First-principles data

Calculations on a single F-for-O substitution in an amorphous InGaZnO4 model obtained by cooling at 270 K ps⁻¹ (mean over sites) with r²SCAN (remark: a learned potential made the glass; not checked against measurements; some of its traps are shallow in r2SCAN, and may ionise in a larger cell) yield a transition level (1-/1+) below Ec of -0.78 eV.